Computed values

Pt3NiAl4 in R3, +0.5% biaxial strain in the (0001) plane
functional: PET-OMAD-S (machine-learned potential)
cell volume per atom: 14.0 Å³ per atom

titanium cobalt telluride (TiCoTe4) in P2/m, monoclinic
functional: DFT (PBEsol)
cell volume per atom: 24.0 Å³ per atom